ωB97M-V//ωB97X-D3(BJ) run on gas-phase dissociative ionization e⁻ + InMeI → InMe + I⁺ + 2 e⁻ (remark: not checked against measurements) finished: thermodynamic threshold (T = 0 K) = 11.91 eV